| formula | system | theory | remark | intrinsic activation energy (adsorbed state to transition state) [eV] | transition state energy ETS referenced to the non-interacting reactants [eV] | transition-state energy relative to the adsorbed products [eV] | overall ΔE‡ including the desorption step (greatest rise from any state to any that follows it) [eV] |
|---|---|---|---|---|---|---|---|
| low-cristobalite SiO2(101) carrying 4.9 single (Q³) SiOH groups per 100 Å² | reaction O-BBr2* + H2O → O-BBr(OH)* + HBr (co-reactant's ligand exchange; following O-H* + BBr3 → O-BBr2* + HBr; the grafted B is bonded to one O of the surface), cell area 1.63 nm² | HSE06-D3(BJ)//r2SCAN+rVV10 with a CCSD(T) cluster correction | r2SCAN+rVV10 missed its lab check on barriers | 0.63 | -0.44 | 0.47 | 0.63 |